crystal  space group  functional  result  observed
CaZrO3  Imma  SevenNet-l3i5 (machine-learned potential)  modulus of rigidity (Hill average) 80.36 GPa; Hill Young's modulus E_H 205.1 GPa; maximum phonon frequency at Γ (simulation cell) 763.6 cm⁻¹; ν_VRH 0.276; polycrystalline P-wave velocity 7.691 km/s; S-wave velocity of the polycrystalline material 4.276 km/s  CaZrO3 (Pnma): Young's modulus 180 GPa (ceramic)
monoclinic BiScTe3  Cm  PET-MAD-S 1.6+D3(BJ) (machine-learned potential)  modulus of rigidity (Hill average) 22.53 GPa; Hill Young's modulus E_H 55.80 GPa; ν_VRH 0.238  -
monoclinic Sc6Al3InN10  Pm  PET-MAD-S 1.6 (machine-learned potential)  modulus of rigidity (Hill average) 152.4 GPa; Hill Young's modulus E_H 369.2 GPa; maximum phonon frequency at Γ (simulation cell) 761.6 cm⁻¹; enthalpy of mixing ΔH_mix from the R-3m end members Sc3In2N5 and Sc3Al2N5 26.33 meV atom⁻¹; ν_VRH 0.211; polycrystalline P-wave velocity 9.331 km/s  -
SnSi9Ge2  Fmm2  PET-MAD-S 1.6 (machine-learned potential)  modulus of rigidity (Hill average) 39.33 GPa; Hill Young's modulus E_H 100.1 GPa; maximum phonon frequency at Γ (simulation cell) 481.3 cm⁻¹; enthalpy of mixing ΔH_mix from the Fmm2 end members SnSi3 and Si3Ge 4.296 meV atom⁻¹; ν_VRH 0.273; Vickers hardness predicted by an empirical model 5.938 GPa  -
orthorhombic HfZr2VN4  Cmmm  MACE-MPA-0 (machine-learned potential)  modulus of rigidity (Hill average) 118.2 GPa; Hill Young's modulus E_H 301.5 GPa; maximum phonon frequency at Γ (simulation cell) 513.0 cm⁻¹; enthalpy of mixing ΔH_mix from the Cmmm end members Hf3VN4 and Zr3VN4 4.485 meV atom⁻¹; ν_VRH 0.276; polycrystalline P-wave velocity 6.690 km/s  -
NaLi3Cu4O4  Imm2  MACE-MPA-0 (machine-learned potential)  modulus of rigidity (Hill average) 27.78 GPa; Hill Young's modulus E_H 71.74 GPa; maximum phonon frequency at Γ (simulation cell) 609.4 cm⁻¹; enthalpy of mixing ΔH_mix from the I4/mmm end members LiCuO and NaCuO 43.31 meV atom⁻¹; ν_VRH 0.291; polycrystalline P-wave velocity 4.964 km/s  -
Lu4Pt2CoNiSb4  R3m  MACE-MPA-0 (machine-learned potential)  modulus of rigidity (Hill average) 51.38 GPa; Hill Young's modulus E_H 133.0 GPa; stiffness matrix element C11 173.7 GPa; stiffness matrix element C12 74.98 GPa; stiffness matrix element C13 73.94 GPa; stiffness matrix element C33 175.1 GPa  -
cubic CsKAgGaF6  F-43m  DFT-PBE  modulus of rigidity (Hill average) 9.57 GPa; Hill Young's modulus E_H 26.74 GPa; maximum phonon frequency at Γ (simulation cell) 487.7 cm⁻¹; ν_VRH 0.398; polycrystalline P-wave velocity 3.552 km/s; S-wave velocity of the polycrystalline material 1.463 km/s  -
trigonal Ba5Ta2Nb2O15  P-3m1  SevenNet-l3i5+D3(BJ) (machine-learned potential)  modulus of rigidity (Hill average) 57.62 GPa; Hill Young's modulus E_H 148.6 GPa; stiffness matrix element C11 221.4 GPa; stiffness matrix element C12 77.02 GPa; stiffness matrix element C13 71.42 GPa; stiffness matrix element C33 181.8 GPa  -
rhombohedral Sn2CGe  R3m  MACE-MPA-0 (machine-learned potential)  modulus of rigidity (Hill average) 24.99 GPa; Hill Young's modulus E_H 67.33 GPa; stiffness matrix element C11 105.8 GPa; stiffness matrix element C12 52.72 GPa; stiffness matrix element C13 56.73 GPa; stiffness matrix element C33 118.6 GPa  -
monoclinic CsSrBr2Cl  Pm  PET-MAD-S 1.6 (machine-learned potential)  modulus of rigidity (Hill average) 8.47 GPa; Hill Young's modulus E_H 21.87 GPa; maximum phonon frequency at Γ (simulation cell) 242.7 cm⁻¹; ν_VRH 0.291; polycrystalline P-wave velocity 2.902 km/s; S-wave velocity of the polycrystalline material 1.577 km/s  -
monoclinic MgGa2SnN4  Pm  MACE-MPA-0 (machine-learned potential)  modulus of rigidity (Hill average) 68.67 GPa; Hill Young's modulus E_H 174.5 GPa  -